Calculated properties

compound  symmetry  system  functional  remark  result
6H-GeC  P63mc  started as P63mc  WC  doubtful: it includes the strain energy of another functional's geometry  relative energy E$_{rel}$ (reference: P3m1 structure) -0.57 meV per atom
NbO$_{8}$SbSr$_{4}$  #12  -  PBE  -  heat of formation -2.47 eV/atom
ordered Ta$_{0.5}$Nb$_{0.5}$N  #187  -  PBE  -  cell volume per atom 10.9 Å³/atom
barium metatitanate  #38  +2.4% biaxial strain in the (100) plane  rigid-ion Morse (force field)  doubtful  lowest optical phonon frequency at Γ (imaginary shown as negative) 184.1 cm-1
Au$_{4}$CdNa$_{2}$S$_{4}$  #72  -  PBE  -  directional harmonic mean hole mass ⟨1/m$_{h}$*⟩⁻¹ 1.068 m0
MnNi$_{6}$Pd  #123  -  MACE-MPA-0 (machine-learned potential)  -  lowest optical phonon frequency at Γ (imaginary shown as negative) 129.2 cm-1
GaP$_{2}$Sc  #156  -  PBEsol  -  effective mass of electrons 0.78 m0
ordered KCl$_{0.75}$Br$_{0.25}$  #47  -  LAK  -  effective mass of electrons 0.38 m0
ordered MnAs$_{0.25}$P$_{0.75}$  #187  -  vdW-DF-cx  -  net magnetic moment μ 1.06 μB per atom
lead monotelluride  -  two-dimensional crystal  PBEsol  without LO-TO splitting  highest phonon wavenumber at q = 0 (without LO–TO splitting) 144 cm-1
In2SeS  R3m  +1.5% biaxial strain in the (0001) plane  PBE+D3(BJ)  -  cell volume per atom 28.2 Å³/atom
AuGaSe$_{2}$  #156  on the lattice of AuScSe2  revPBE  doubtful  avg. Fermi velocity v$_{F}$ 3.640 10⁵ m/s